Calculated properties

At the DFT (PBEsol) level, tetragonal Co2Mo2W (space group I4mm) shows a N(E) within ~0.2 eV of E_F of 1.162 states/eV per atom, a spin polarisation in the vicinity of the Fermi level of -37.88 % and a max. atomic spin moment m_s of 0.886 μB.

According to hybrid DFT (HSE06), PdNiSi2 (space group P4mm) has a N(E) within ~0.2 eV of E_F of 0.208 states/eV per atom and an average Fermi velocity of 8.642 10⁵ m/s.

According to DFT (r2SCAN), rhombohedral AsLa4S3 (space group R-3m) (remark: doubtful: differences from other cells or methods may come from unequal k-meshes, smearings or other settings) has a N(E) within ~0.2 eV of E_F of 0.453 states/eV per atom.

According to DFT (PBEsol), tetragonal Ag4S5Te (space group I4/m) has a N(E) within ~0.2 eV of E_F of 0.463 states/eV per atom.

At the DFT (r2SCAN) level, hexagonal In5PdY3 (space group P-62m) shows a N(E) within ~0.2 eV of E_F of 0.289 states/eV per atom.

According to DFT-LDA, orthorhombic B2FePt (space group Amm2) has a N(E) within ~0.2 eV of E_F of 0.600 states/eV per atom, an average Fermi velocity of 2.551 10⁵ m/s, a spin polarisation in the vicinity of the Fermi level of -28.47 % and a max. atomic spin moment m_s of 0.862 μB.

According to DFT-LDA, cubic AgAu4Sn (space group F-43m) has a N(E) within ~0.2 eV of E_F of 0.562 states/eV per atom.

According to DFT (r2SCAN), trigonal Cs2I6Mo (space group P-3m1) (on the lattice of Cs2UI6) has a N(E) within ~0.2 eV of E_F of 0.555 states/eV per atom, a spin polarisation in the vicinity of the Fermi level of 96.21 % and a max. atomic spin moment m_s of 1.945 μB.

At the r2SCAN+SOC level, trigonal Al3Ni2Pt (space group P3m1) (-0.5% biaxial strain in the (10-10) plane) shows a N(E) within ~0.2 eV of E_F of 0.458 states/eV per atom.

At the hybrid DFT (HSE06) level, rhombohedral Al2NiRu4Ta (space group R-3m) shows a N(E) within ~0.2 eV of E_F of 0.307 states/eV per atom.

At the rVV10 level, monoclinic Hf2S5SeV (space group Cm) (at 1 GPa) shows a N(E) within ~0.2 eV of E_F of 0.468 states/eV per atom, a spin polarisation in the vicinity of the Fermi level of 93.97 % and a max. atomic spin moment m_s of 1.110 μB.

According to LDA (VWN), PdCu4Ni2 (space group P-1) has a N(E) within ~0.2 eV of E_F of 0.746 states/eV per atom.